Computed values

According to ωB97M-V//ωB97X-D3(BJ), gaseous Re(C2H5)F5 has a 2S+1 (ground state) of 2.
According to PBEsol, diffusion of the Al self-interstitial along the coincidence interface of NiAl(110) with O-terminated α-quartz SiO2(0001) (periodic interface cell with 15:8 surface cells, 30° between the lattices, SiO2 strain 2.9% × 0.8%) (remark: the same calculation in r2SCAN missed its lab check; an idealized interface; the defect's lowest form includes an antisite, and might come apart) has a defect segregation energy, E_seg, from the NiAl bulk to the boundary (negative for attraction) of -6.08 eV.
At the PBEsol level, a single Ni adatom on Si(100)-(2×1), with one OH and one H on each dimer, and every OH on the same side of the row (remark: the same calculation in r2SCAN+rVV10 missed its lab check on metal adatoms; it lies within the top layers, so is no ordinary adatom) shows an adatom adsorption energy E_ads (gas-phase atom as zero, negative if bound) of -5.163 eV.
At the PBEsol level, randomly distributed Rh_Mo substitutional defects in Mo (molybdenum) (space group Im-3m, No. 229) (N_defects/N_sites = 12.0/100) shows a typical Rh–Rh NN distance of 2.84 Å, a typical separation of Rh from its nearest Mo neighbour of 2.66 Å and a typical Mo–Mo NN distance of 2.64 Å.